DFT results

DFT (r2SCAN) run on Al1 Ca1 Ir2 Ta1 in I-4m2 finished: electric field gradient Vzz at Ca = 2.46 ×10²¹ V/m², EFG asymmetry (Ca) = 0.00, Ca NQCC (absolute value) = 2.43 MHz, highest Ca NQR frequency = 0.520 MHz, electric field gradient Vzz at Ta = 6.61 ×10²¹ V/m², EFG asymmetry (Ta) = 0.00
DFT (r2SCAN) run on Ba2 O6 Rh1 Zr1 in Fm-3m finished: electric field gradient Vzz at Ba = 0.00 ×10²¹ V/m², electric field gradient Vzz at Rh = 0.00 ×10²¹ V/m², electric field gradient Vzz at Zr = 0.00 ×10²¹ V/m², electric field gradient Vzz at O = 7.58 ×10²¹ V/m², EFG asymmetry (O) = 0.00, O NQCC (absolute value) = 4.69 MHz
DFT (r2SCAN) run on Ba1 Cd1 O8 S2 in C2/m finished: electric field gradient Vzz at Ba = -15.9 ×10²¹ V/m², EFG asymmetry (Ba) = 0.36, Ba NQCC (absolute value) = 90.9 MHz, highest Ba NQR frequency = 46.4 MHz, electric field gradient Vzz at Cd = -4.62 ×10²¹ V/m², EFG asymmetry (Cd) = 0.21
r2SCAN+rVV10 run on Bi5 Cl1 Sr8 in I-4 finished: electric field gradient Vzz at Cl = -0.96 ×10²¹ V/m², EFG asymmetry (Cl) = 0.00, Cl NQCC (absolute value) = 1.90 MHz, highest Cl NQR frequency = 0.951 MHz
DFT (r2SCAN) run on As2 Ge1 S1 Sc4 in P2/m finished: electric field gradient Vzz at Ge = 2.00 ×10²¹ V/m², EFG asymmetry (Ge) = 1, Ge NQCC (absolute value) = 9.50 MHz, highest Ge NQR frequency = 1.45 MHz, electric field gradient Vzz at S = -0.93 ×10²¹ V/m², EFG asymmetry (S) = 0.60
r2SCAN+rVV10 run on At1 Cl4 Rb5 in C2/m finished: electric field gradient Vzz at At = 9.70 ×10²¹ V/m², EFG asymmetry (At) = 0.70
DFT (r2SCAN) run on C1 Mg1 Sc3 in P6_3/mmc finished: electric field gradient Vzz at Sc = 4.50 ×10²¹ V/m², EFG asymmetry (Sc) = 0.54, Sc NQCC (absolute value) = 23.9 MHz, highest Sc NQR frequency = 4.97 MHz, electric field gradient Vzz at Mg = 0.22 ×10²¹ V/m², EFG asymmetry (Mg) = 0.00
r2SCAN+rVV10 run on Na2SnCl6 in P21/c finished: electric field gradient Vzz at Na = 0.41 ×10²¹ V/m², EFG asymmetry (Na) = 0.60, Na NQCC (absolute value) = 1.04 MHz, highest Na NQR frequency = 0.549 MHz, electric field gradient Vzz at Sn = 0.99 ×10²¹ V/m², EFG asymmetry (Sn) = 0.92
r2SCAN+rVV10 run on Ag2 Mn1 Se4 Sn1 in Pmn2_1 finished: electric field gradient Vzz at Ag = -4.17 ×10²¹ V/m², EFG asymmetry (Ag) = 0.40, electric field gradient Vzz at Mn = 1.13 ×10²¹ V/m², EFG asymmetry (Mn) = 0.23, Mn NQCC (absolute value) = 8.99 MHz, highest Mn NQR frequency = 2.67 MHz
DFT (r2SCAN) run on perovskite-type LaRh3B finished: electric field gradient Vzz at La = 0.00 ×10²¹ V/m², electric field gradient Vzz at Rh = -5.33 ×10²¹ V/m², EFG asymmetry (Rh) = 0.00, electric field gradient Vzz at B = 0.00 ×10²¹ V/m²
r2SCAN+rVV10 run on TaC2H6SeCl5 in Cmc2_1 finished: electric field gradient Vzz at Ta = 16.3 ×10²¹ V/m², EFG asymmetry (Ta) = 0.09, Ta NQCC (absolute value) = 1252 MHz, highest Ta NQR frequency = 268 MHz, electric field gradient Vzz at C = 3.37 ×10²¹ V/m², EFG asymmetry (C) = 0.03
r2SCAN+rVV10 run on Rb2CdSnSe4 in I-42m finished: electric field gradient Vzz at Sn = -2.99 ×10²¹ V/m², EFG asymmetry (Sn) = 0.00, electric field gradient Vzz at Se = 29.0 ×10²¹ V/m², EFG asymmetry (Se) = 0.69